Calculated properties

| formula | symmetry | case | method | volume per atom [Å³/atom] |
|---|---|---|---|---|
| NbWS₄ | P6̄m2 | +0.5% biaxial strain in the (0001) plane | GFN1-xTB (tight binding) | 16.9 |